Task: estimate the rev-vdW-DF2 result for ordered MnSe₀.₂₅Te₀.₇₅ [Pmm2, orthorhombic] (sheared by +3.6% between the [100] and [001] axes).
Answer: avg. NN distance rNN 2.582 Å, shortest center-to-vertex distance in the Te coordination polyhedron 2.646 Å and distance from Te to its farthest first-shell neighbor 2.660 Å

Task: estimate the GGA-PBEsol result for Zn3SeTe2 [P-3m1] (on the lattice of Sn3SeTe2).
Answer: avg. NN distance rNN 3.039 Å and mean distance between the zinc site and the 6 closest atoms 3.089 Å

Task: estimate the GGA-PBE result for Zn₃P₂ (zinc phosphide) [Ia3̄, cubic] (biaxially strained by +3% in the (001) plane, cell otherwise fixed).
Answer: avg. NN distance rNN 2.409 Å, shortest center-to-vertex distance in the Zn coordination polyhedron 2.390 Å and distance from Zn to its farthest first-shell neighbor 2.845 Å

Q: What does r²SCAN give for a 2D sheet of ZrSe₂ (zirconium diselenide)?
A: The avg. NN distance rNN is 2.698 Å, the thickness d from the bottommost to the topmost atom is 3.120 Å, the lattice parameter a is 3.812 Å and the mean distance between the zirconium site and the 6 closest atoms is 2.698 Å.